| Formula | Symmetry | System | Functional | Remark | Result |
|---|---|---|---|---|---|
| amorphous-phase InGaZnO4 | - | Zn atom (bonded to 4 O; 3.44 Å from the defect) at interstitial H (charge -1; as a hydroxyl; nearest metals Ga at 2.2 Å, Zn at 2.4 Å, Ga at 2.4 Å, In at 2.9 Å and Ga at 3.0 Å) | LAK on r2SCAN geometries | such values missed their lab check; a learned potential made the glass; metals trap two of the electrons, and in HSE06 such forms are almost never as stable as charge +1; includes a lasting rearrangement of the glass | ⁶⁷Zn quadrupole coupling C_Q (eQV_zz/h) -19.2 MHz |
| wurtzite AlN with Sc on 25% of the cation sites | - | (0001) film at +3% biaxial strain, one quasi-random Al36Sc12N48 cell | r2SCAN+rVV10 | this method missed its lab check | thickness-extensional coupling factor squared, k_t² 31.8 % |
| hydroxyl-covered monoclinic ZrO2(-111) with a bridging OH density of 4.5 × 10¹⁴ cm⁻² | - | Mo atom (in ClMoO2; bonded to 2 O and Cl, and to 2 O of the surface) of the adsorbed product of the step O-H* + MoO2Cl2 → O-MoO2Cl* + HCl, surface coverage 0.75 nm⁻² | HSE06 ΔSCF on r2SCAN+rVV10 geometries | its lab check passed, but had no case like this; its calibration, in a metal, may not carry over; the product may have lower forms; less sure, as electrons probably drifted into a level that the hole pulls down; functionals disagree widely; less sure for a transition metal in a compound | Mo 3d5/2 core-level binding energy (CLBE, from the surface's pre-adsorption vacuum level, aligned to one measured peak) 238.16 eV |
| reaction Y(OH)(g) + e⁻ → Y(g) + OH⁺(g) + 2e⁻ | - | - | B2GP-PLYP-D3(BJ)//ωB97X-D3(BJ) | not checked against measurements; an atom's spin-orbit lowering may be too small | thermochemical threshold at 0 K 18.60 eV |
| layered hexagonal (held flat) AlN with Mg on 12.5% of the cation sites and Sn on 12.5% of the cation sites | - | stress-free, one quasi-random Al36Mg6Sn6N48 cell | r2SCAN+rVV10 | - | ECN of N 4.4; average length of bonds to N 1.980 Å |
| aqueous oxidation of the Si-Si bond of Si(OH)-Si under the dimer of a nine-atom cage cut from Si(100) and capped with H (a cluster model of silicon) by H2O2 | - | 3 extra explicit H2O, [etchant] = 1 M, multistep oxidation pathway | r2SCAN-D4/SMD//B3LYP-D4 | this method missed its lab check | complexation free energy at 25 °C (reactant complex minus separated reactants) 17.0 kJ/mol; G(TS1) − G(separated reactants) for Si–O bond formation with H transfer at 25 °C 60.6 kJ/mol; G_rel of the intermediate (adduct, 25 °C, separated reactants as reference) 56.6 kJ/mol; G_rel of TS2 (Si–O formation, Si–Si and O–O scission, 3 × H transfer, 25 °C, zero at isolated reactants) 52.4 kJ/mol; G(product complex) − G(separated reactants) at 25 °C -483.1 kJ/mol |
| ligand dissociation (Al(N(CH3)2)3I* → Al(N(CH3)2)2I* + N(CH3)2*) on the Al termination of Al3Ti(110) | - | - | rev-vdW-DF2 | this method puts whole depositions too far uphill | Δ_rE for separately adsorbed species -1.05 eV |
| a-In–Ga–Zn–O with cation ratio In:Ga:Zn = 10:1:1 | - | O atom (bonded to 3 In at 2.12 to 2.20 Å), quenched structure 1, no defects | DFT (r2SCAN) | such values missed their lab check; a learned potential made the glass | ¹⁷O QCC (C_Q) -4.49 MHz; electric field gradient asymmetry parameter 0.84 |
| V_OH defect (one H inside an O vacancy) in a-In-Ga-Zn-O with In:Ga:Zn = 3:2:1 | - | In–H–In bridge in charge state -1, bonds of 1.87 and 2.01 Å, min. H···O separation 2.58 Å | DFT (r2SCAN) | a learned potential made the glass; this method's wavenumbers just missed their lab check | ω_max of H (harmonic) 1313 cm^-1; Bader charge of H -0.49 e |
| the gas-phase dissociative ionization e⁻ + ZrEt4 → ZrEt3 + C2H5⁺ + 2 e⁻ | - | - | r2SCAN-D4//ωB97X-D3(BJ) | not checked against measurements | thermochemical threshold at 0 K 10.99 eV |
| step in which adsorbed MoO2Cl2 and adsorbed H react to give adsorbed MoO2Cl and adsorbed HCl on Mo(111) | - | - | harmonic transition-state theory on r2SCAN+rVV10//rev-vdW-DF2 | the same calculation in rev-vdW-DF2 missed its lab check on barriers; probably too high; only an estimate, as no saddle converged; a reactant or product has no intact minimum | base-10 logarithm of the per-site forward rate constant in s⁻¹ at 200 °C and unit coverages -15.2; base-10 logarithm of the per-site forward rate constant in s⁻¹ at 300 °C and unit coverages -9.9; base-10 logarithm of the per-site forward rate constant in s⁻¹ at 400 °C and unit coverages -6.1 |
| CaNiIn2 | Cmcm | r2SCAN structure, axes a < c < b | LAK + Boltzmann transport with a constant mean free path | the same calculation in r2SCAN missed its lab check | 1/(e·abs(mean R_H)) at 295 K 10.9 ×10²² cm⁻³; μ_H(295 K) per nm of mean free path 0.393 cm²/Vs |
| (001)-oriented ferroelectric BaTiO3 film (P4mm) sandwiched between short-circuited TiC(001) electrodes | - | 16 cation planes thick, ending in TiO2 below and BaO above, rock-salt TiC strained to fit the film, abrupt single-domain model | PBEsol on r2SCAN+rVV10 geometries | not checked against measurements; the electrode is strained by up to 8.2% | E_up − E_down per unit area 0.35 J/m² |
| bare copper(111) | - | tetrakis(tert-butoxo)hafnium adsorbed on a full inhibitor layer of 3-hexyne (bound by hexyne → C6H9* + ½ H2; 2.7 per nm²), less one molecule per cell,, 1.48 nm² supercell | transition-state theory on rev-vdW-DF2//r2SCAN+rVV10 | not checked against measurements; with estimated vibrations | log10 of the rate constant for non-dissociative desorption in s⁻¹ at 150 °C 11.8 |
| bare ruthenium(0001) | - | reaction Ti(NMe2)4 → Ti(NMe2)3* + NMe2* (Ti(NMe2)4 = tetrakis(dimethylamido)titanium) at a full inhibitor layer of acetylacetone (enol) (bound by Hacac → C5H7O2* + ½ H2; 2.5 per nm²), less one molecule per cell,, 1.57 nm² slab cell, gas phase at 10 Pa | transition-state theory on rev-vdW-DF2//r2SCAN+rVV10 | not checked against measurements; a product has no bond to the surface, and might desorb; from a constrained structure, not a true saddle; the inhibitors move aside, over an unknown barrier; the product can fall back, so it assumes a further step that takes 1 s; with estimated vibrations | log10 of the site-normalized net reaction rate in s⁻¹ at 150 °C, with competing channels neglected -26.3; log10 of the site-normalized net reaction rate in s⁻¹ at 250 °C, with competing channels neglected -25.2; log10 of the site-normalized net reaction rate in s⁻¹ at 350 °C, with competing channels neglected -24.4 |
| bare tungsten(110) | - | H2O adsorbed on a full inhibitor layer of chlorotrimethylsilane (bound by SiMe3Cl → SiC3H9* + Cl*; 2.0 per nm²), 1.48 nm² supercell | transition-state theory on optB88-vdW//r2SCAN+rVV10 | r2SCAN+rVV10 missed its lab check on layers' densities and losses; includes a rearrangement of the surface | Arrhenius activation energy of molecular desorption at 250 °C 0.46 eV; log10 of the rate constant for non-dissociative desorption in s⁻¹ at 150 °C 10.5; log10 of the rate constant for non-dissociative desorption in s⁻¹ at 250 °C 11.5; log10 of the rate constant for non-dissociative desorption in s⁻¹ at 350 °C 12.2; log10 of the rate constant for non-dissociative desorption in s⁻¹ at 450 °C 12.7 |
| bare (100) face of TiN | - | reaction APTES → Si(OEt)2(C3H8N)* + OEt* (APTES = (3-aminopropyl)triethoxysilane), 1.16 nm² supercell | RPBE//r2SCAN+rVV10 | r2SCAN+rVV10 missed its lab check on barriers; crowded by its periodic images | transition-state energy relative to the adsorbed state 0.23 eV; apparent activation energy relative to the separated reactants 0.91 eV |
| rutile TiO2 with 1 B for Ti and 1 interstitial H in 8 formula units | - | lowest arrangement found, stress-free, space group P1, the ideal rutile cell's axes a ≤ b | PBEsol on r2SCAN+rVV10 geometries | not checked against measurements | avg. O Born effective charge (BEC, aa component) -2.75 e; average Z*_bb(O) -2.62 e; average Born effective charge of O along the c axis -3.30 e; avg. H Born effective charge (BEC, aa component) 0.99 e; average Z*_bb(H) 0.46 e; average Born effective charge of H along the c axis 0.75 e |
| gas-phase reaction AlBrI2 → AlI2 + Br | - | - | rev-vdW-DF2//PBE0-D3(BJ) | not checked against measurements | ΔH_298K of reaction 377.5 kJ/mol |
| 4H-SiC (space group P6₃mc) in which B replaces 6.25% of the C atoms (3.0×10²¹ cm⁻³) | - | periodic neutral impurity centers of 3m symmetry, pseudo-cubic site with a first shell of 4 Si, pristine r2SCAN lattice vectors, non-SOC calculation | DFT (r2SCAN) | not checked against measurements; another form is close in energy, and other methods may prefer it; its carriers are neither clearly free nor bound; the valence band edge is ill-defined | calculated average position of the spin-minority impurity-derived gap band with respect to the valence band top 0.29 eV; calculated lower edge of the spin-down (minority) in-gap impurity band relative to E_V -0.27 eV; calculated upper edge of the minority-spin impurity band in the gap, measured from the valence band maximum 0.87 eV; in-gap impurity band (IB) occupancy for minority spin 42 %; proportion of the impurity-induced minority-spin gap states residing on boron 27 %; degree of localisation of the minority-spin in-gap impurity band on the atoms neighbouring B 28 % |
| reaction Ni(CH2CHCH2)Cp(g) + 2 SiH4(g) → NiSi2(s) + 8/5 CpH(g) + 21/5 H2(g) | - | - | RPBE//rev-vdW-DF2 | this method missed its lab check, putting depositions too far uphill | reaction energy (electronic) -1.19 eV; Δ_rG at 200 °C, p_i = 1 bar for every gas -2.81 eV; Δ_rG at 300 °C, p_i = 1 bar for every gas -3.10 eV; Δ_rG at 400 °C, p_i = 1 bar for every gas -3.41 eV |
| gaseous (COF)2 | - | name: oxalyl fluoride | binary-encounter-Bethe (BEB) theory on Hartree-Fock orbitals with an ωB97M-V threshold | not checked against measurements | total electron-impact ionization cross section Q_ion(200 eV) 6.23 Å²; total electron-impact ionization cross section Q_ion(500 eV) 4.12 Å²; total electron-impact ionization cross section Q_ion(1000 eV) 2.63 Å² |
| NiSi | Pnma | interstitial Li | optB86b-vdW on r2SCAN geometries | not checked against measurements | E_sol(Li) vs. bulk Li 1.48 eV |
| a-InGaZnO (In:Ga:Zn = 1:4:1) with one O atom replaced by F | - | relative to half a molecule each of F2 and O2, electron chemical potential at the CBM, O site with original nearest neighbours Ga at 1.81, 1.87 Å and Zn at 1.94 Å | DFT (r2SCAN) | a learned potential made the glass; not checked against measurements; one site in one model | energy of formation for charge state +1 -0.39 eV; energy of formation for charge state -1 1.14 eV |